Computed values

Crystal & System & Theory & Remark & ΔBE_initial(O 1s) vs. substrate peak [eV] \\
\hline
(101) surface of α-cristobalite SiO2 with a single-silanol density of 4.9 nm⁻² & O atom (in C9H17N2O3Zr; bonded to C and O; accepting an H bond from O) of the adsorbed product of the step O-Zr(C5H5)(NMe2)2* + O3 → O-Zr(C5H5)(NMe2)(NMeCH2-OOOH)* (earlier: ZrCp(NMe2)3 binds at O-H and loses NMe2 as HNMe2), coverage 0.61 per nm² & r2SCAN ΔSCF on r2SCAN+rVV10 geometries & its lab check passed, but had no case like this; the product may have lower forms & 1.92 \\